Computed values

Crystal & Functional & Remark & Result & observed \\
\hline
Cu(001)–ZrO$_2$(110) (polar orthorhombic hafnia type) interface & r2SCAN+rVV10 with HSE06 band edges & - & electron barrier 2.13 eV & Cu on ZrO2: Schottky barrier for electrons 3.25 eV (ALD film on (100) Si, internal photoemission) \\
CdSnAs$_2$(110) on top of CuAlTe$_2$(110) & r2SCAN+rVV10 & - & work of separation 1.21 J/m²; shortest distance across 2.35 Å; interface dipole -0.04 eV & - \\
Im-3m K(110) on F-43m AlSb(110) & r2SCAN+rVV10 & this method failed a lab check: work of separation & work of separation 0.89 J/m² & - \\
PtSe$_2$ monolayer on a Td-MoTe$_2$ electrode & r2SCAN+rVV10 & - & unrelaxed work of separation 0.261 J/m²; spacing 3.391 Å; work function of the contact 4.778 eV; change of vacuum level on adding the sheet 0.167 eV & - \\
HfSi$_2$/3C-SiC(100) stack & r2SCAN with HSE06 band edges & this method failed its lab check & electron barrier 0.32 eV; hole barrier 1.90 eV & - \\
Mo$_2$B/AlGaSb$_2$(110) stack & r²SCAN & - & interface energy 1.54 J/m² & - \\
Pm-3m RuAl(110) on Ia-3 La2O3(110) & r2SCAN+rVV10 & this method failed a lab check: work of separation & work of separation 1.41 J/m² & - \\
YH$_2$(110) on top of cubic CdS(110) & r2SCAN+rVV10 & this method failed a lab check: work of separation & work of separation 1.21 J/m² & - \\